When single V atom on freestanding 1H-phase MoSe₂ monolayer with both Se atoms removed from each of two neighbouring columns is calculated with rev-vdW-DF2 on r²SCAN+rVV10 geometries (remark: not checked against measurements; leaving the opening costs more), the barrier to pass through the sheet from where it lands is 0.88 eV and the barrier to pass through the sheet from its deepest site is 0.69 eV.
We ran r²SCAN+rVV10 on one Y atom on suspended single-layer 1H-MoTe₂ containing one Mo vacancy (remark: not checked against measurements; a trap on the path costs more to leave; leaving the opening costs more) and found that its barrier to pass through the sheet from where it lands is 0.47 eV.
When free-standing monolayer 1H-MoS₂ with three empty S columns encircling one ring and one adsorbed Sr atom is calculated with HSE06+rVV10 on r²SCAN+rVV10 geometries (remark: not checked against measurements), the barrier to pass through the sheet from where it lands is 4.17 eV.
When one Se atom on free-standing graphene with a trivacancy is calculated with HSE06-D3(BJ) on r²SCAN+rVV10 geometries (remark: r2SCAN+rVV10 missed the one such barrier measured; bonds of the sheet break open; only between two bound sites, not for getting free; assumes that the spin changes freely; partly strain, at r2SCAN+rVV10's lattice constant), the barrier to pass through the sheet from where it lands is 1.01 eV.
We ran HSE06-D3(BJ) on r²SCAN+rVV10 geometries on one N atom on a suspended, one-atom-thick h-BN sheet with a divacancy (remark: r2SCAN+rVV10 missed the one such barrier measured; bonds of the sheet break open; the top is no saddle, but the path's highest minimum; only between two bound sites, not for getting free; leaving the opening costs more; changing places with one of the sheet's atoms may be far easier; partly strain, at r2SCAN+rVV10's lattice constant) and found that its barrier to pass through the sheet from where it lands is 0.00 eV.
We ran rev-vdW-DF2 on r²SCAN+rVV10 geometries on Na adatom on freestanding perfect graphene, biaxially stretched by 4% (remark: not checked against measurements) and found that its barrier to pass through the sheet from where it lands is 12.09 eV.
When one N atom on free-standing graphene with a trivacancy is calculated with r²SCAN+rVV10 (remark: r2SCAN+rVV10 missed the one such barrier measured; the atom falls into the opening, which then holds it; a hop in from further out wasn't calculated; leaving the opening costs more), the barrier to pass through the sheet from where it lands is 0.00 eV.
We ran r²SCAN+rVV10 on one B atom on free-standing monolayer h-BN with a four-atom hole (one B and its three neighbours) (remark: r2SCAN+rVV10 missed the one such barrier measured; bonds of the sheet break open; only between two bound sites, not for getting free; leaving the opening costs more; changing places with one of the sheet's atoms may be far easier) and found that its barrier to pass through the sheet from where it lands is 0.34 eV.
When a defect-free freestanding 1H-WS₂ monolayer with one C atom on it is calculated with RPBE-D3(0) on r²SCAN+rVV10 geometries (remark: r2SCAN+rVV10 missed the one such barrier measured; a trap on the path costs more to leave; the top is a crossing of two spin states, not a saddle; partly strain, at r2SCAN+rVV10's lattice constant), the barrier to pass through the sheet from where it lands is 0.90 eV.
We ran rev-vdW-DF2 on r²SCAN+rVV10 geometries on one Y adatom on free-standing monolayer 1H-MoS₂ with one Mo replaced by Nb (remark: not checked against measurements; assumes that the spin changes freely) and found that its barrier to pass through the sheet from where it lands is 5.62 eV.
When one Zn atom on a free-standing octahedral (1T) PtS₂ monolayer missing one S atom from its upper face is calculated with HSE06+rVV10 on r²SCAN+rVV10 geometries (remark: not checked against measurements; assumes that the spin changes freely), the barrier to pass through the sheet from where it lands (from above) is 2.12 eV and the barrier to pass through the sheet from where it lands (from below) is 1.82 eV.